Compound, Case, Functional, Remark, Result
Al(hfac)Cl adsorbed on Al/Cu-terminated θ-CuAl2(101), hfac: hexafluoroacetylacetonate, RPBE//rev-vdW-DF2, the same calculation in rev-vdW-DF2 missed its lab check, "formation energy (against Al(s), HCl(g), H2O(g), CH4(g), HF(g) and H2(g)) 8.60 eV"
oxygen vacancy near the a-ZrO2/a-SiO2 interface, "with the Fermi level at the a-ZrO2 VBM and O2 molecules as reference state, 4.1 Å into a-SiO2 from interface 2, 2 silicon neighbors", r²SCAN, one site in one model; not converged with the cell's size; not checked against measurements, formation energy (charge +2) 2.85 eV
"O vacancy defect near the polar-face SiO2/4H-SiC interface, model no. 3", "2.7 Å into the amorphous SiO2 from interface 1, the Si face, (0001), of 4H-SiC against SiO2, at a site bonded to 2 Si, Fermi level at the VBM of 4H-SiC, against O2 molecules", r²SCAN, one site in one model; not checked against measurements, formation energy (charge +2) 4.95 eV; formation energy (charge +1) 5.62 eV; formation energy (charge 0) 5.40 eV
CHC(O)O on Rh(100), -, optB88-vdW//rev-vdW-DF2, the same calculation in rev-vdW-DF2 missed its lab check, "formation energy (against CH4(g), H2O(g) and H2(g)) 2.41 eV"
adsorbed MoCl on Si-terminated Mo3Si(110) carrying 5.9 pre-adsorbed O per nm², cell cross-section 1.35 nm^2, optB88-vdW//rev-vdW-DF2, the same calculation in rev-vdW-DF2 missed its lab check on clean surfaces, "formation energy (against Mo(s), HCl(g) and H2(g)) -1.03 eV; change in adsorption energy from the clean surface (positive if weaker) -0.18 eV"
vacant O site near the interface of the ZrO2/SiO2 stack on the (001) face of Si, "4.7 Å into the amorphous ZrO2 from interface 3, the second interface of SiO2 with ZrO2, at a site bonded to 3 Zr, Fermi level at the VBM of Si, against O2 molecules", HSE, one site in one model; not checked against measurements, formation energy (charge +1) 5.82 eV; formation energy (charge 0) 6.34 eV
Sn substituting for Ga near the a-Al2O3/a-InGa3Zn2O8 interface, "6.3 Å into the amorphous InGa3Zn2O8 from interface 1, at a site bonded to 4 O, Fermi level at the VBM of amorphous InGa3Zn2O8, against grey Sn and α-Ga", HISS, one site in one model; a hybrid's energy for a metal is a doubtful reference; not checked against measurements, formation energy (charge +1) -1.57 eV
interstitial In near the amorphous-SiO2-on-amorphous-InGaZnO4 interface (model 2), "5.1 Å into the amorphous InGaZnO4 from interface 1, bonded to 5 O at charge +3, Fermi level at the VBM of amorphous InGaZnO4, against tetragonal In", HSE, one site in one model; includes a wider rearrangement of the stack; the defect moves or rebonds away from this site; not converged with the cell's size; an unsure charge correction; a hybrid's energy for a metal is a doubtful reference; not checked against measurements, formation energy (charge +3) -6.98 eV
In substituting for Al close to the interface between amorphous Al2O3 and bixbyite In2O3(001), "5.7 Å into the amorphous Al2O3 from interface 1, at a site bonded to 6 O, Fermi level at the VBM of bixbyite In2O3, against tetragonal In and fcc Al", r²SCAN, one site in one model; not checked against measurements, formation energy (charge 0) 5.06 eV
oxygen vacancy (V_O) in amorphous indium tungsten oxide with In:W = 14:1, "averaged over 10 sites with 4 In neighbours around the O site, EF at the CBM, relative to ½O2", HSE, "a learned potential made the glass; not checked against measurements; single trapped electrons weren't searched, and may be lower in hybrids", formation energy (charge +2) 2.02 eV
CHCHCHCCH on the Al-terminated (100) surface of NiAl, -, RPBE//rev-vdW-DF2, the same calculation in rev-vdW-DF2 missed its lab check, formation energy (against CH4(g) and H2(g)) 5.66 eV
SiH3 adsorbed on Si-terminated CoSi2(111) precovered with 3.4 (EtCp) per nm², 1.49 nm² cell, rev-vdW-DF2, this method missed its lab check on clean surfaces; the surface itself rearranges; the layer has a lower arrangement that the search missed, formation energy (against SiH4(g) and H2(g)) -0.64 eV
TiO adsorbed on N/Ti-terminated TiN(100), -, r2SCAN+rVV10//rev-vdW-DF2, the same calculation in rev-vdW-DF2 missed its lab check, "formation energy (against Ti(s), H2O(g) and H2(g)) -0.71 eV"
interstitial H close to the interface of HfO2 on the Ga-terminated (001) surface of GaAs, "5.4 Å into the GaAs from interface 2, the lower cation-terminated (001) face of GaAs against HfO2, bonded to 1 As + 1 Ga at charge +1, bonded to 1 Ga at charge -1, Fermi level at the VBM of GaAs, against H2 molecules", r²SCAN, one site in one model; its depth differs with its charge; not checked against measurements, formation energy (charge -1) 2.16 eV
atomic C adsorbed on Ru/Si-terminated CsCl-type RuSi(110) precovered with 12.3 Si per nm², cell cross-section 0.97 nm^2, optB88-vdW//rev-vdW-DF2, the same calculation in rev-vdW-DF2 missed its lab check on clean surfaces, formation energy (against CH4(g) and H2(g)) 1.85 eV; change in adsorption energy from the clean surface (positive if weaker) -0.34 eV
CCCC(CF2)O adsorbed on Al/Cu-terminated η2-CuAl(001) (axes b < c < a), -, optB88-vdW//rev-vdW-DF2, the same calculation in rev-vdW-DF2 missed its lab check, "formation energy (against CH4(g), H2O(g), HF(g) and H2(g)) 8.33 eV"